Calculated properties

optB88-vdW//rev-vdW-DF2 predicts that the reaction Si3H8* → SiH3SiH2* + SiH3* on Si-terminated tetragonal WSi2(112) precovered with 14.5 F per nm² (1.24 nm² cell) (remark: the same calculation in rev-vdW-DF2 missed its lab check on clean surfaces' barriers; the layer has a lower arrangement that the search missed; the surface itself rearranges; counts from the reactant's rearranged layer; may include a further rebuilding of the surface; a lower path may have been missed; only an estimate, as no saddle converged) has an apparent activation barrier, referenced to the gas-phase reactant of 1.98 eV.

a mean-field microkinetic model on optB88-vdW//rev-vdW-DF2 (worse than guessing on published processes) gives thermal ALD of NiSi on Ni/Si-terminated NiSi(010) (axes b < a < c) from Ni(EtCp)2, then Si2H6 (doses: 10 Pa for 2 s then 100 Pa for 10 s, with 5 s purges) (remark: this model missed its lab check; growth from the precursor alone may be false; the model has no sink for the precursor's carbon, so any that stays limits growth; unlimited, CVD-like growth from an endless supply of gas, off the film's composition, with solid SiC favoured) a net GPC (Ni, 200 °C) of 0.19 atoms/nm² and a net GPC (Si, 200 °C) of 0.37 atoms/nm².

LAK on r²SCAN geometries predicts that an O atom (bonded to 3 Zn; 2.77 Å from the defect) at an O vacancy holding one H (charge -1; as H on metal; the missing O was bonded to 1 Ga and 3 Zn; nearest metals Zn at 1.5 Å, Ga at 1.7 Å, Zn at 2.0 Å, Zn at 2.3 Å and Ga at 3.5 Å) in amorphous In-Ga-Zn oxide (In:Ga:Zn = 1:3:6) (remark: such values missed their lab check; a learned potential made the glass; metals trap two of the electrons, and in HSE06 such forms are almost never as stable as charge +1) has an oxygen-17 quadrupolar coupling C_Q of 4.24 MHz.

HISS gives an O vacancy near the interface of SiO2 on Si(001) (1.3 Å into the amorphous SiO2 from interface 1, total charge 0, reaction: Si-Si + HF → Si-F + H-Si) (remark: one path at one site in one model; not checked against measurements) a forward activation energy of 1.63 eV, a reverse energy barrier of 3.20 eV and a reaction energy, ΔE of -1.58 eV.

transition-state theory on RPBE with r²SCAN+rVV10's prefactor predicts that an isolated Ag adatom on 2 ML of pseudomorphic Ag on Mo(110) (remark: not checked against measurements; the search for paths was incomplete; a lower route may have been missed; probably depends on the cell's size; the added element's arrangement is assumed) has a site-to-site jump frequency per path along the easiest direction at 25 °C of 4.3e+09 s⁻¹, a site-to-site jump frequency per path along the easiest direction at 100 °C of 1.5e+10 s⁻¹ and a site-to-site jump frequency per path along the easiest direction at 250 °C of 6e+10 s⁻¹.

LAK on r²SCAN geometries gives an In atom (bonded to 6 O; 2.00 Å from the defect) at an O vacancy (charge +2; the missing O was bonded to 3 In and 1 Zn; nearest metals In at 2.0 Å, Zn at 2.2 Å, In at 2.4 Å, In at 2.5 Å and In at 3.5 Å) in amorphous In-Zn-O with In:Zn = 1:1 (remark: such values missed their lab check, which had only other elements; a learned potential made the glass) a ¹¹⁵In quadrupolar coupling constant C_Q of 129 MHz.

ωB97M-V/C-PCM//B3LYP-D4 gives the aqueous etching reaction in which HF acts with HCl to split the Si–N bond of Si(NH₂)F₂-N(SiH₃)₂ (a model cluster for Si3N4) (3 further explicit waters, etchant at 1 mol/L, its parts already together, associative path) (remark: this method missed its lab check) a relative Gibbs energy of intermediate 4 (adduct, 25 °C, separated reactants taken as zero) of -79.4 kJ mol⁻¹ and a relative Gibbs energy of the post-reaction complex (25 °C, separated reactants as zero) of -89.3 kJ mol⁻¹.

r²SCAN+rVV10//rev-vdW-DF2 gives the reaction CO2* → CO* + O* on Rh(211) precovered with 9.4 CO per nm² (1.07 nm² cell) (remark: the same calculation in rev-vdW-DF2 missed its lab check on clean surfaces' barriers; the slab's lower magnetic state isn't used) a forward activation barrier from the adsorbed reactant of 1.23 eV, a transition-state energy relative to the separately adsorbed products of 1.07 eV and an apparent activation barrier, referenced to the gas-phase reactant of 0.95 eV.

ωB97M-V//ωB97X-D3(BJ) gives the gas-phase EI fragmentation GaCl₂(NiPr₂) + e⁻ → [GaCl(NiPr₂)]⁺ + Cl + 2e⁻ (remark: not checked against measurements) a 0 K thermochemical threshold energy of 10.84 eV.

LAK ΔSCF on r²SCAN geometries gives a Zn atom (neighbours O at 1.93, 2.00 and 2.01 Å; H at 1.59 Å; nearest metal Zn at 2.74 Å; 1.59 Å from the defect) at an O vacancy holding one H (charge -1; as H on metal; the missing O was bonded to 1 Ga and 3 Zn; nearest metals Ga at 1.7 Å, Zn at 1.9 Å, Zn at 2.1 Å, Zn at 2.3 Å and Ga at 3.5 Å) in amorphous Ga-Zn-O with Ga:Zn = 1:2 (remark: not checked against measurements; a learned potential made the glass; metals trap two of the electrons, and in HSE06 such forms are almost never as stable as charge +1; without the cell's charged background, about 0.2 eV higher per unit of positive charge) a Zn 2p core-level binding energy shift relative to the Zn average in the defect-free film of -0.12 eV.

DFT-r2SCAN predicts that substitutional Y on the Si site in 3C-SiC (neutral, 1 unpaired electron) has an on-site spring constant k_min of yttrium in the most compliant direction of 18.1 eV/Å², an on-site IFC of Y (intermediate axis) of 18.1 eV/Å² and a largest eigenvalue of the on-site force-constant matrix of Y of 22.4 eV/Å².

RPBE on rescaled rev-vdW-DF2 geometries gives Ga in place of one Ti atom 1.1 Å below the Si/Ti-terminated Ti5Si3(0001) surface (remark: the same calculation in rev-vdW-DF2 missed its lab check on pure metals; reference state: run without spin, though it may be magnetic) a segregation energy relative to the equivalent site 3.8 Å below the surface (negative if this site is favored) of -0.06 eV.

r²SCAN ΔSCF gives Ag on Ga's site in CuAu-I ordered InGaAs2 (P-4m2) (In and Ga in alternate (001) planes (the real alloy is mostly random), charge -2, atom: As with 1 Ga at 2.41 Å, 1 Ag at 2.55 Å and 2 In at 2.58 Å, 2.5 Å from the defect) (remark: such values missed their lab check; one k-point can split like atoms by about 0.3 eV) an As 3d core-level binding energy shift from the defect-free crystal of -0.89 eV, an initial-state contribution to the As 3d core-level shift relative to the perfect crystal of -0.89 eV and a core-hole screening component of the arsenic 3d XPS chemical shift vs. the defect-free crystal of 0.00 eV.

DFT-r2SCAN predicts that a defect pair of substitutional Nb on the Hf site and a vacant O site in monoclinic HfO₂ (P2₁/c, monoclinic) (charge +1, on the O site with 4 Hf at 2.14 to 2.25 Å) (remark: such values missed their lab check) has an oxygen 1s initial-state core-level shift (CLS) in binding energy with respect to the pristine crystal, for the one atom with the lower value among 2 inequivalent types 3.1 Å from the center of the defect of 0.21 eV, an initial-state O 1s core-level binding energy shift relative to the pristine crystal for an atom 3.1 Å from the defect center (higher value of 2 inequivalent site types at that distance) of 0.39 eV, an O 1s binding energy shift relative to defect-free bulk in the initial-state approximation (single atom 3.3 Å from the defect centre) of 0.26 eV, an O 1s binding energy shift relative to defect-free bulk in the initial-state approximation (single atom 3.5 Å from the defect centre) of 0.19 eV and an O 1s binding energy shift relative to defect-free bulk in the initial-state approximation (single atom 3.8 Å from the defect centre) of 0.18 eV.

DD-r²SCAN predicts that a defect pair of substitutional Mg on the Al site and a H interstitial defect in AlN (net spin 0 μB at charge 0 and 1 μB at charge -1, in a metastable form at charge -1) (remark: one charge is never the lowest (negative U)) has a (0/-1) level relative to the valence band maximum of 5.63 eV and a (0/-1) level's depth below the conduction band minimum of 1.02 eV.

DFT-HSE06 predicts that O interstitial near the amorphous ZrO₂/amorphous Al₂O₃ interface (5.3 Å into the amorphous ZrO2 from interface 1, bonded to 1 O + 2 Zr at charge +2, bonded to 3 Zr at charge -2, Fermi level at the VBM of amorphous ZrO2, against O2 molecules) (remark: one site in one model; the defect moves or rebonds away from this site; not checked against measurements) has a defect formation energy in charge state +2 of -1.62 eV.